DFT results

At the r2SCAN level, K<sub>3</sub>Ba<sub>2</sub>RuO<sub>6</sub> [C2/m] shows a principal EFG component V<sub>zz</sub> at the Ba site of 21.4 ×10²¹ V/m², an asymmetry parameter of the electric field gradient at Ba of 0.15, a magnitude of C<sub>Q</sub>(Ba) of 122 MHz, a highest ν<sub>NQR</sub>(Ba) of 61.2 MHz, a principal EFG component V<sub>zz</sub> at the Ru site of 0.46 ×10²¹ V/m² and an asymmetry parameter of the electric field gradient at Ru of 0.96. According to r2SCAN, Pd<sub>4</sub>PtSb<sub>2</sub> [P4/mmm] has an average interband ε₂ between 800 and 2500 nm of 25.